DFT results

crystal & system & functional & remark & result \\
\hline
AlCl adsorbed on the Rh(100) surface & - & RPBE//rev-vdW-DF2 & the same calculation in rev-vdW-DF2 missed its lab check & surface binding energy of the adsorbate, E_b (negative if bound) -3.31 eV; formation energy w.r.t. Al(s) + HCl(g) + H₂(g) -2.97 eV \\
SiH3(NMe2) adsorbed on AlN(0001), with OH on three in four of the top Al atoms and H2O on the rest & coverage 1.00 per nm², intact & rev-vdW-DF2//r²SCAN+rVV10 & not checked against measurements; the slab has an unscreened polarization field; the surface is metastable, as it has a lower form; at best metastable, as a reacted form is lower in r2SCAN+rVV10 & adsorption energy, negative when adsorption is favourable -0.52 eV \\